Computed values

Compound; Space group; System; Functional; Remark; Result
Hf4Se9SnTe; Cm; -; optPBE-vdW; doubtful: it includes the strain energy of another functional's geometry; formation energy -1.1 eV/atom
ZrAuGe2; P4/mmm; neutral Zr vacancy, 32-atom cell, from the pure elements; r²SCAN; -; formation energy 2.4 eV
sodium calcium phosphide NaCaP; F-43m; (110) slab, 9.5 Å thick; PBEsol; -; ionization potential 3.8 eV
Al2As2GaSb; Imm2; (010) slab, 6.2 Å thick; HSE12s; -; electron affinity 4.7 eV